DFT results

Task: estimate the PBE result for Sn4Ge2HfSiO16 (Fmmm) (+1.2% shear strain between [001] and [010]).
Answer: m<sub>h</sub>* (harmonic average over directions) 1.951 m_0, ΔE vs. the undeformed cell 0.245 meV atom⁻¹ and shear component of the stress tensor 0.579 GPa

Task: estimate the r2SCAN result for Ni (Fm-3m, No. 225).
Answer: single-crystal elastic constant C12 171.3 GPa, single-crystal elastic constant C44 146.9 GPa and maximum atom-resolved spin moment 0.776 μB
Experimentally, it has a C12 of 150 GPa (fcc, single crystal, 300 K), a C44 of 124.7 GPa (single crystal, 293 K, adiabatic) and an ordered moment of 0.6 μB (fcc, for Ni, 0 K, neutron diffraction).

Task: estimate the PBEsol result for InBNP (P3m1, No. 156).
Answer: lowest optical phonon frequency at Γ (imaginary shown as negative) 126.6 1/cm

Q: What does PBEsol give for Ga<sub>2</sub>AlN<sub>3</sub> (Imm2, No. 44) (+1% uniaxial strain along [010])?
A: The conduction-band effective mass is 0.21 m_0.

Task: estimate the HSE06 result for Hf<sub>3</sub>CrN<sub>4</sub> (Pm-3m, No. 221).
Answer: magnetic moment 0.47 μB per atom

Task: estimate the PBEsol result for Ga5AlP6 (Pm).
Answer: cell volume per atom 20.2 A^3/atom

Task: estimate the PET-OMat-S+D3(BJ) (machine-learned potential) result for L21 TiFe<sub>2</sub>Sn (+2.25% shear strain between [001] and [110]).
Answer: ΔE vs. the undeformed cell 2.520 meV atom⁻¹ and shear component of the stress tensor 2.711 GPa

Q: What does PBEsol give for SnSi<sub>2</sub> (P6/mmm, No. 191)?
A: The crystallographic density D<sub>x</sub> is 4.964 g/cc, the ⟨d<sub>NN</sub>⟩ is 2.639 Å, the cell parameter a is 4.178 Å, the c is 3.870 Å and the shortest interatomic distance involving Sn is 3.092 Å.